DFT results

At the r2SCAN+rVV10 level, Sr4SbAs in P4/mmm shows a worst-axis ρ0λ of 29.8 ×10⁻¹⁶ Ω m².

At the r2SCAN+rVV10 level, Y4PI5 in C2/m shows a worst-axis ρ0λ of 277 ×10⁻¹⁶ Ω m².

At the r2SCAN level, Y₂Ni₅C₃ in P4/mbm shows a worst-axis ρ0λ of 46.6 ×10⁻¹⁶ Ω m².

According to r2SCAN, Ba4SrInGa5 in P-6m2 has a worst-axis ρ0λ of 56.2 ×10⁻¹⁶ Ω m².

According to r2SCAN, Ba5Ag2Zn5 in C2/m has a worst-axis ρ0λ of 31.7 ×10⁻¹⁶ Ω m².

According to r2SCAN+U, CsNp2F8 in C2/m has a worst-axis ρ0λ of 172 ×10⁻¹⁶ Ω m² and a spin polarization of the current of 100 %.

At the r2SCAN level, WRu₄Al₃ in I4/mmm shows a worst-axis ρ0λ of 22.0 ×10⁻¹⁶ Ω m².

According to r2SCAN, Fe₃Co₅ in P4/mmm has a worst-axis ρ0λ of 7.75 ×10⁻¹⁶ Ω m² and a spin polarization of the current of 66 %.

According to r2SCAN, Ba₂Ag₃InGe₄ in P4̄m2 has a worst-axis ρ0λ of 53.0 ×10⁻¹⁶ Ω m².

According to r2SCAN, SrPd₅Si₃ in Cmcm has a worst-axis ρ0λ of 26.3 ×10⁻¹⁶ Ω m².

According to r2SCAN+rVV10, La6Co2Rh in P-31m has a worst-axis ρ0λ of 17.4 ×10⁻¹⁶ Ω m².

According to r2SCAN, FePt₆Au in P4/mmm has a worst-axis ρ0λ of 9.64 ×10⁻¹⁶ Ω m² and a spin polarization of the current of 22 %.

At the r2SCAN level, Ca2Co5Ge4 in Fmmm shows a worst-axis ρ0λ of 90.7 ×10⁻¹⁶ Ω m².

At the r2SCAN level, LuNbOs₂ in P4/mmm shows a worst-axis ρ0λ of 28.0 ×10⁻¹⁶ Ω m².

At the r2SCAN level, Pt₂Ag₃ in Pm shows a worst-axis ρ0λ of 19.0 ×10⁻¹⁶ Ω m².

According to r2SCAN, NiPt in I4/mmm has a worst-axis ρ0λ of 9.56 ×10⁻¹⁶ Ω m² and a spin polarization of the current of -2 %.